DFT results

A (101)-oriented surface of Ba₃Ti₂O₆ in I4/mmm, #139 (t_film = 3.9 Å) was studied in HSE06, where its near-Fermi-level density of states (DOS, window half-width ≈ 0.2 eV) equals 0.583 states/eV per atom. Within r2SCAN, the (101) surface of Hf5MnSb2 in I4/mcm (7.3 Å film) (remark: doubtful) is found to have a work function Φ of 3.64 eV. A (100)-oriented surface of Mn₂Pd₆Ag in C2/m, #12 (t_film = 8.2 Å) was studied in HSE06 (remark: not the ground state; doubtful: it includes the strain energy of another functional's geometry), where its γ_surf equals 1.59 J m-2. Within r2SCAN+rVV10, TiNi₆Ge in P4/mmm, #123 is found to have a near-Fermi-level density of states (DOS, window half-width ≈ 0.4 eV) of 0.588 states/eV per atom. Within PBEsol, an As-on-Se substitution (AsSe) in a sheet of TiSe₂ (substituted fraction x = 1/24) is found to have a calculated energy of the lowest unoccupied state relative to the highest occupied state of 0.000 eV. Within r2SCAN, Ni₂GaGe₂ in Pmmn, #59 is found to have an atomic volume of 13.9 A^3/atom. Within r2SCAN, a (110)-oriented surface of HfIrSn in F4̄3m, #216 (t_film = 4.5 Å) is found to have a mean NN distance of 2.578 Å, a distance between the top and bottom atomic planes of the slab of 2.690 Å and a shortest nearest-neighbor distance of 2.467 Å. A neutral Sn vacancy in a sheet of PdSnSe4 (36-atom cell) was studied in rev-vdW-DF2, where its calculated largest gap near E_F equals 0.286 eV and its calculated energy of the lowest unoccupied state relative to the highest occupied state equals 0.286 eV. MgRu2B2 in P4/mbm was studied in r2SCAN+rVV10, where its near-Fermi-level density of states (DOS, window half-width ≈ 0.4 eV) equals 0.364 states/eV per atom. A 2D sheet of TaTe₂ in P6̄m2, #187 (4 monolayers) was studied in r2SCAN+D3(BJ), where its near-Fermi-level density of states (DOS, window half-width ≈ 0.2 eV) equals 0.846 states/eV per atom. Within HSE06, a (110)-oriented surface of Ti₃GaO in Cmcm, #63 (t_film = 5.9 Å) (remark: doubtful: it includes the strain energy of another functional's geometry) is found to have a γ_surf of 2.06 J m-2. The (010) surface of P4N6O in Pnnm (3.4 Å film) was studied in r2SCAN+D3(BJ)-ATM, where its electron affinity equals 4.88 eV.